Calculated properties

## K5CuO2Te [P4/mmm]
PET-MAD-S 1.6 (machine-learned potential) results
K0: 25 GPa

## Ga3BAs2Sb2 [Pmm2]
GGA-PBEsol results
K0: 68 GPa